Calculations on a (110) slab of AlCoTiV in F4̄3m (10.5 Å thick) with r2SCAN+rVV10 yield a work function of 4.42 eV.
Calculations on a (110) slab of HfIrPdSc in F4̄3m (4.6 Å thick) with HISS+SOC yield a work function of 3.66 eV.